Q: What does ωB97M-V//r2SCAN+rVV10 give for a neutral C atom on Si's site in clean arsenic-terminated silicon (001) surface, 2×1 (2.36 nm² supercell) (remark: r2SCAN+rVV10 missed its lab check)?
A: The ΔE_seg (L9 → L2), <0 favourable is 0.84 eV, the ΔE_seg (L9 → L3, trough site between dimer rows), <0 favourable is 0.71 eV, the layer-9-to-layer-3 segregation energy, beneath-dimer-row position, negative values favour segregation is -1 eV, the E_seg, 9th → 4th layer, between dimer rows (negative if favorable) is 0.45 eV, the ΔE(9→4) under a dimer row, negative when favorable is -0.59 eV and the energy of the atom in the sixth layer relative to the ninth layer is -0.03 eV.